DFT results

sphalerite (ZnS) by PBEsol (remark: doubtful: it includes the strain energy of another functional's geometry) -> energy relative to the P63mc (form 1) phase -1.50 meV atom⁻¹